DFT results

compound  system  method  remark  log10 of the equilibrium fractional coverage by the intact molecule, ignoring reactions (250 °C)
amorphous SiO2 surface with an OH density of 4.1 nm⁻²  (cyclopentadienyl)tris(dimethylamido)hafnium adsorbed on a full inhibitor layer of (dimethylamino)trimethylsilane (bound by SiMe3(NMe2) + H* → SiC3H9* + C2H7N; 2.8 per nm²), cell footprint 1.45 nm², gas pressure set to 10 Pa  transition-state theory on optB88-vdW//r²SCAN+rVV10  not checked against measurements; one patch of a glass that a learned potential made; the slab has a lower form; with estimated vibrations  -7.2